First-principles data

When FeNi₁₄Rh (space group Amm2) is calculated with r²SCAN + spin-orbit coupling, the anisotropy constant K is 0.27 MJ/m³, the E_MAE is 0.020 meV per magnetic atom, the anisotropy field Ba is 0.71 T, the dimensionless magnetic hardness (κ) is 0.61 and the BH_max limit is 183 kJ/m³.

We ran r²SCAN + spin-orbit coupling on La₃MnAl₃Ge₂ (space group P-62m) and found that its anisotropy constant K is 0.0072 MJ/m³ and its E_MAE is 0.0092 meV per magnetic atom.

We ran r²SCAN + spin-orbit coupling on Ni₂RhGe (space group P4/mmm) and found that its anisotropy constant K is 0.50 MJ/m³, its E_MAE is 0.075 meV per magnetic atom, its anisotropy field Ba is 5.4 T, its dimensionless magnetic hardness (κ) is 3.38 and its BH_max limit is 11 kJ/m³.

We ran r²SCAN + spin-orbit coupling on La2MnGe3 (space group Pmm2) and found that its anisotropy constant K is 0.099 MJ/m³ and its E_MAE is 0.088 meV per magnetic atom.

We ran r²SCAN + spin-orbit coupling on YFe₂B₂C (space group I4/mmm) and found that its anisotropy constant K is -1.31 MJ/m³ and its E_MAE is -0.28 meV per magnetic atom.

When Hf₃Co₈Zn (space group R3m) is calculated with r²SCAN + spin-orbit coupling, the anisotropy constant K is 0.87 MJ/m³, the E_MAE is 0.11 meV per magnetic atom, the anisotropy field Ba is 3.2 T, the dimensionless magnetic hardness (κ) is 1.52 and the BH_max limit is 94 kJ/m³.

When KGeVTe₃ (space group P2₁/m) is calculated with r²SCAN + spin-orbit coupling, the anisotropy constant K is 0.021 MJ/m³ and the E_MAE is 0.024 meV per magnetic atom.

When Sc₂NbCo₂ (space group Immm) is calculated with r²SCAN + spin-orbit coupling, the anisotropy constant K is 0.20 MJ/m³ and the E_MAE is 0.054 meV per magnetic atom.

We ran r²SCAN + spin-orbit coupling on La₃Co₄Al₄ (space group I-43m) and found that its anisotropy constant K is 0.036 MJ/m³ and its E_MAE is 0.012 meV per magnetic atom.

We ran r²SCAN + spin-orbit coupling on V2Co3Pt4 (space group C2/m) and found that its anisotropy constant K is 0.70 MJ/m³, its E_MAE is 0.11 meV per magnetic atom, its anisotropy field Ba is 4.1 T, its dimensionless magnetic hardness (κ) is 2.21 and its BH_max limit is 36 kJ/m³.

When V2Ru5SiB2 (space group P4/mbm) is calculated with r²SCAN + spin-orbit coupling, the anisotropy constant K is -0.030 MJ/m³ and the E_MAE is -0.011 meV per magnetic atom.

When MnFe₆Ge (space group P-6m2) is calculated with r²SCAN + spin-orbit coupling, the anisotropy constant K is -0.47 MJ/m³ and the E_MAE is -0.040 meV per magnetic atom.